At the r2SCAN+rVV10 level, S site substituted by O₂ in free-standing 2D 1T-HfS₂ (remark: a lower bound, as the guest's own compounds aren't counted; not checked against measurements) shows a neutral dopant formation energy in Hf-rich conditions with O₂(g) as the O reference of -6.29 eV and a neutral dopant formation energy in S-rich conditions with O₂(g) as the O reference of -3.69 eV.